Calculated properties

| compound | system | method | remark | result |
|---|---|---|---|---|
| initially bare Al(110), after adsorbing 13.3 H per nm² | reaction H(g) → H(surface), 0.90 nm² cell | rev-vdW-DF2//r2SCAN+rVV10 | r2SCAN+rVV10 missed its lab check; a rebuilt layer, which a real surface needn't reach | average ΔE of reaction over the coverage range from zero to the present coverage -2.42 eV |
| H-capped Si(100)-(2×1) dimer surface, one H per dimer atom, after Br substitution of 5.1 H per square nanometre | reaction H(surface) + 1/2 Br2(g) → Br(surface) + 1/2 H2(g), 1.18 nm² slab cell | rev-vdW-DF2//r2SCAN+rVV10 | r2SCAN+rVV10 missed its lab check on metals | average ΔE of reaction over the coverage range from zero to the present coverage -1.32 eV |
| (10-10)-oriented β-phase Si3N4 with 3 F in place of each of 6.0 N atoms per nm² of its originally bare surface | reaction N(surface) + 3 HF(g) → 3 F(surface) + NH3(g), 1.32 nm² slab cell | r2SCAN+rVV10 | not checked against measurements; a rebuilt layer, which a real surface needn't reach | average ΔE of reaction over the coverage range from zero to the present coverage -5.17 eV; mean energy of reaction for raising the coverage from 4.5 per nm² to this value -3.04 eV |
| bare Ni(100) following sulfur adsorption, 8.3 × 10¹⁴ cm⁻² S added | reaction H2S(g) → S(surface) + H2(g), 0.96 nm² slab cell | r2SCAN+rVV10 | this method missed its lab check | average ΔE of reaction over the coverage range from zero to the present coverage -2.48 eV |
| initially bare wurtzite ZnO(10-10) with 8.9 × 10¹⁴ O cm⁻² each replaced by 2 F | reaction O(surface) + F2(g) → 2 F(surface) + 1/2 O2(g), 1.34 nm² slab cell | RPBE//r2SCAN+rVV10 | not checked against measurements | average ΔE of reaction over the coverage range from zero to the present coverage -4.12 eV |
| AlN(10-10), bare before modification, with each of 4.3 N per nm² replaced by 3 Br | reaction N(surface) + 3/2 Br2(g) → 3 Br(surface) + 1/2 N2(g), 0.93 nm² slab cell | r2SCAN+rVV10 | not checked against measurements; a rebuilt layer, which a real surface needn't reach | average ΔE of reaction over the coverage range from zero to the present coverage -3.85 eV |
| originally adsorbate-free Ge(100) with buckled dimer rows in p(2×2) order, with 7.8 Br nm⁻² added by adsorption | reaction HBr(g) → Br(surface) + 1/2 H2(g), 1.28 nm² slab cell | r2SCAN+rVV10 | this method missed its lab check on metals; a rebuilt layer, which a real surface needn't reach | average ΔE of reaction over the coverage range from zero to the present coverage -1.17 eV |
| reorganized form of the bare monoclinic HfO2 (001) facet after removal of 0.9 O/nm² and addition of 2 Cl in place of each | reaction O(surface) + Cl2(g) → 2 Cl(surface) + 1/2 O2(g), 1.05 nm² slab cell | RPBE//r2SCAN+rVV10 | not checked against measurements | average ΔE of reaction over the coverage range from zero to the present coverage -1.53 eV |
| initially bare Ir(111), after adsorbing 7.9 I per nm² | reaction HI(g) → I(surface) + 1/2 H2(g), 0.76 nm² cell | RPBE//r2SCAN+rVV10 | r2SCAN+rVV10 missed its lab check | average ΔE of reaction over the coverage range from zero to the present coverage -0.54 eV |
| F-doped monolayer MoS2, F substituting for S at 5.7 nm⁻² | reaction S(surface) + HF(g) + 1/2 H2(g) → F(surface) + H2S(g), 1.40 nm² slab cell | rev-vdW-DF2//r2SCAN+rVV10 | not checked against measurements; a rebuilt layer, which a real surface needn't reach | average ΔE of reaction over the coverage range from zero to the present coverage 1.77 eV; mean energy of reaction for raising the coverage from 2.9 per nm² to this value 1.41 eV |
| initially bare Ru(0001), after adsorbing 23.8 F per nm² | reaction HF(g) → F(surface) + 1/2 H2(g), 0.76 nm² cell | rev-vdW-DF2//r2SCAN+rVV10 | r2SCAN+rVV10 missed its lab check; a rebuilt layer, which a real surface needn't reach | average ΔE of reaction over the coverage range from zero to the present coverage 0.26 eV |
| hydroxylated α-Al2O3(0001) with 15.3 bridging OH/nm², after substitution of 5.1 OH/nm² by F | reaction OH(surface) + 1/2 F2(g) → F(surface) + 1/2 O2(g) + 1/2 H2(g), 1.37 nm² slab cell | HSE06//r2SCAN+rVV10 | not checked against measurements | average ΔE of reaction over the coverage range from zero to the present coverage -1.01 eV |